Calculated properties

When monoclinic In$_4$BAs$_3$Sb$_2$ (space group Cm) ((001)-plane biaxial strain: -1%) is calculated with HSE06, the calculated smallest direct gap is 0.247 eV.
When rhombohedral BiInTe$_3$ (space group R3m) is calculated with r2SCAN+D4, the hole mass (harmonic mean over directions) is 0.428 m_e.
We ran OFR2 on monoclinic MgCd$_2$Hg$_2$Te$_5$ (space group C2/m) (at 8 GPa) and found that its density of states within about 0.2 eV of the Fermi level is 0.395 states/eV per atom.
We ran HLE17 on NdPd2Sn2 (space group I4/mmm) (uniaxially strained by -3% along [100]) (remark: doubtful) and found that its density of states within about 0.2 eV of the Fermi level is 0.731 states/eV per atom and its spin polarisation near the Fermi level is 11.43 %.
When MgZn2F6 (space group P-31m) is calculated with DD-r2SCANH, the calculated band gap is 10.27 eV.
We ran AM05 on hexagonal Mg$_2$CdBN$_3$ (space group P6$_3$/mmc) and found that its lowest optical phonon at the zone centre (negative if imaginary) is 32.54 cm⁻¹.
When trigonal Pb$_3$Cd$_3$SSe$_5$ (space group P3m1) is calculated with TPSS (remark: doubtful: it includes the strain energy of another functional's geometry), the formation energy is -0.55 eV/atom.
We ran MACE-MPA-0 (machine-learned potential) on tetragonal Pd$_8$Cu (space group I4/mmm) and found that its lowest optical phonon at the zone centre (negative if imaginary) is 99.94 cm⁻¹.
We ran r2SCAN on rhombohedral In$_4$AlN$_4$Sb (space group R3m) and found that its density of states within about 0.2 eV of the Fermi level is 0.135 states/eV per atom.
When rhombohedral Sc$_4$RuNi$_2$Zn (space group R$\bar{3}$m) is calculated with PBEsol (remark: doubtful: the k-mesh, or the interpolation on it, may be too coarse), the density of states within about 0.2 eV of the Fermi level is 0.599 states/eV per atom.
We ran LDA on trigonal MgHg$_5$S$_2$Te$_4$ (space group P3m1) ((0001)-plane biaxial strain: +1.2%) and found that its energy relative to the unstrained cell is 2.099 meV/atom and its mean in-plane stress, positive in tension is 0.958 GPa.
We ran PBEsol on cubic BaAsO$_3$ (space group Fm$\bar{3}$m) and found that its formation energy is -1.94 eV/atom.
When tetragonal LiSr$_2$AgO$_4$ (space group P4/mmm) is calculated with SevenNet-l3i5 (machine-learned potential), the formation energy is -1.79 eV/atom.
When orthorhombic carbon dioxide (CO$_2$) (space group Pbcn) ((100)-plane biaxial strain: -1.5%) is calculated with HSE06+D3, the longest distance from C to its first shell of neighbours is 1.162 Å.
When 8H-zinc sulphide (space group P6$_3$mc) (initial space group P63mc) is calculated with GW (G0W0@HSE06), the calculated smallest direct gap is 3.762 eV. In experiments on it, the band gap is 3.83 eV (8H).
When CdPtPd2 (space group P4/mmm) is calculated with PET-OMat-S (machine-learned potential), the volume is 16.4 Å³/atom.